HSE06 predicts that Fe_In in ordered In0.25Al0.75As [P-43m] (atomically ordered alloy) (remark: this method missed its lab check) has a highest stable charge of 0.00 e and a lowest stable charge of -1 e.